Simulation summary

When an adsorbed layer of 1,3-C6H8 on Ru(0001) (1.02 nm² cell, chd: 1,3-cyclohexadiene) is calculated with r²SCAN+rVV10//rev-vdW-DF2 (remark: not checked against measurements; at best metastable in rev-vdW-DF2), the integral adsorption energy per adsorbate at 1.0 nm⁻² (negative if bound) is -2.89 eV.
We ran ωB97X-D3(BJ) on an intermediate species in the vapor-phase ligand exchange of InCl3 with AlH(CH3)2 producing InHCl2 and Al(CH3)2Cl (singlet, with both the old and the new bonds) and found that its indium–chlorine distance for the bond that the reaction cleaves is 2.51 angstrom, its bond order (Mayer) of the In–Cl bond broken on going from reactants to products is 0.47, its aluminum–hydrogen distance for the bond that the reaction cleaves is 1.83 angstrom, its bond order (Mayer) of the Al–H bond broken on going from reactants to products is 0.40, its In-H bond distance (bond that forms during the reaction) is 1.81 angstrom and its MBO of the In–H bond that forms in the reaction is 0.52.
We ran HSE06 (partly with r²SCAN force constants) + T-matrix and Boltzmann transport on a B-on-N substitution in beta-Si3N4 (P63/m) (2c (on the threefold axis) N site, neutral, B relaxed off the site, 1e20 defects/cm³, averaged over directions) (remark: the same calculation in r2SCAN missed its lab check; this method makes the pure crystal's conductivity far too high) and found that its excess thermal resistivity at 300 K is 2.6 m K/kW.
When a Zn atom (neighbours O at 1.97, 1.97, 1.98 and 2.16 Å; nearest metal Ga at 2.69 Å; 2.2 Å from the defect) at an O vacancy (charge +2; the missing O was bonded to 1 Ga and 3 Zn; nearest metals Ga at 1.8 Å, Zn at 2.0 Å, Zn at 2.2 Å, Zn at 2.7 Å and In at 3.6 Å) in amorphous In-Ga-Zn oxide (In:Ga:Zn = 2:1:2) is calculated with HSE06 on r²SCAN geometries (remark: such values missed their lab check; a learned potential made the glass), the nuclear quadrupole coupling constant C_Q of ⁶⁷Zn is 26.3 MHz and the quadrupolar asymmetry is 0.44.
We ran DFT-PBEsol on the band of the torsion of OH bonded to Si (one mode per cell) at the reacting site after the step O-H* + HfCl4 → O-HfCl3* + HCl on α-cristobalite SiO2(101) with 4.9 single silanols per nm² (1.6 nm² cell) (remark: not checked against measurements; the product may have lower forms; rough, from few k-points) and found that its I_IR per cell (in-plane, x + y) is 110 km/mol.
We ran LAK ΔSCF on r²SCAN geometries on an In atom (neighbours O at 2.11, 2.12, 2.17, 2.20, 2.25 and 2.54 Å; nearest metal In at 3.21 Å; 2.58 Å from the defect) at interstitial H (charge +1; as a hydroxyl; nearest metals In at 2.6 Å, In at 2.6 Å, In at 2.6 Å, In at 3.1 Å and In at 3.5 Å) in amorphous-phase In2O3 (remark: not checked against measurements; a learned potential made the glass; without the cell's charged background, about 0.2 eV higher per unit of positive charge) and found that its In 3d XPS binding energy shift vs. the mean over In atoms in the defect-free film is 0.35 eV.
When ZrO2:In (Pca2₁, 6.25% cation-site substitution, 1.56% of O sites vacant for charge balance) ((111) film at +2% biaxial strain, one quasi-random Zr30In2O63 cell, single domain, axis 1 the long one and 3 along the polarization as counted from fluorite) is calculated with DFT (r2SCAN) (remark: not checked against measurements), the stiffness matrix element C11 is 252 GPa, the stiffness matrix element C22 is 353 GPa, the stiffness matrix element C33 is 361 GPa, the stiffness matrix element C23 is 111 GPa, the stiffness matrix element C13 is 68 GPa and the stiffness matrix element C12 is 88 GPa.
We ran r²SCAN ΔSCF on r²SCAN+rVV10 geometries on a surface Zn atom (bonded to 3 O, and to N of the adsorbate; 1.1 Å below the adsorbate-free surface's top heavy atom) beside the adsorbed product of the step O-H* + Zr(NMe2)4 → O-Zr(NMe2)3* + HNMe2 on hydroxylated wurtzite ZnO(0001) surface with 5.6 OH per nm² in bridge sites (coverage 0.92 per nm²) (remark: its lab check passed, but had no case like this; the slab has an unscreened polarization field; the product may have lower forms) and found that its ΔBE_final(Zn 2p3/2) vs. substrate peak is -0.04 eV.